First-principles data

HfTeS (#12), temperature: 300, bands: hse06 | derived from Boltzmann transport at a constant relaxation time (r2SCAN's bands fitted to HSE06's, with spin-orbit coupling), and from Boltzmann transport with scattering in proportion to the density of states (r2SCAN's bands fitted to HSE06's, with spin-orbit coupling) | undoped Seebeck coefficient at 300 K on which both scattering models agree: 4 μV K⁻¹
HfTeSe (P2/m), temperature: 300, bands: hse06 | derived from Boltzmann transport at a constant relaxation time (r2SCAN's bands fitted to HSE06's, with spin-orbit coupling), and from Boltzmann transport with scattering in proportion to the density of states (r2SCAN's bands fitted to HSE06's, with spin-orbit coupling) | undoped Seebeck coefficient at 300 K on which both scattering models agree: 71 μV K⁻¹